Calculated properties

compound & space group & theory & result \\
\hline
KTlCO3 & C2/c & r2SCAN & shortest C–O bond length 1.29 Å; shortest K–O bond length 2.67 Å; shortest Tl–O bond length 2.76 Å \\
Zr6Ir7Ga16 & Fm-3m & r2SCAN & average QTAIM charge of Zr 1.43 e; average QTAIM charge of Ir -1.63 e; average QTAIM charge of Ga 0.18 e \\
LaMnNi2 & R-3m & r2SCAN & L* 80; redness (a*) -1; colour coordinate b* 2; CIELAB chroma 2 \\
TmAgTe2 & P-3m1 & r2SCAN+rVV10 & atomic volume 28 Å³/atom \\
HfSb2 & Pnnm & r2SCAN & average interband contribution to Im(ε) in the 800–2500 nm range 36 \\
KCaInCl4 & I4mm & r2SCAN+rVV10 & shortest Ca–Cl bond length 2.64 Å; shortest In–Cl bond length 2.73 Å; shortest K–Cl bond length 3.03 Å \\
La5B2N6 & C2/m & r2SCAN & nitrogen 2p occupation number per atom 4.0; band center ε_2p − E_F of occupied N states -3.01 eV \\
VRuP & P21/m & r2SCAN & atomic volume 13 Å³/atom \\
Ni2PdGa & P4/mmm & r2SCAN & μ_Ni 0.49 μB; μ_Pd 0.10 μB \\
TiIr4Al3 & I4/mmm & r2SCAN & modulus of rigidity 121 GPa; elastic modulus (E) 312 GPa; Poisson ratio 0.29; calculated density 13.4 g/cm³; hydrostatic bulk modulus 249 GPa; universal anisotropy factor A_U 0.45 \\
Ba2LaNpS6 & P21/c & r2SCAN+rVV10 & average QTAIM charge of Ba 1.52 e; average QTAIM charge of La 1.90 e; average QTAIM charge of Np 2.07 e; average QTAIM charge of S -1.17 e \\
ordered MnCoIrGa0.5Al0.5 & P-4m2 & r2SCAN & shortest Ir–Al bond length 2.56 Å; shortest Mn–Ir bond length 2.56 Å; shortest Co–Ga bond length 2.57 Å; shortest Mn–Co bond length 2.57 Å \\